Computed values

At the ωB97X-D3(BJ) level, gaseous TaCl3(OiPr)2⁺ (doublet, cation of: trichlorodiisopropoxotantalum) shows a shortest Ta-Cl distance (center to ligand) of 2.272 Å, a longest Ta-Cl distance (center to ligand) of 2.458 Å, a shortest Ta-O distance (center to ligand) of 1.792 Å, a longest Ta-O distance (center to ligand) of 1.798 Å, a smallest Cl-Ta-Cl angle of 63 degrees and a largest Cl-Ta-Cl angle of 144 degrees.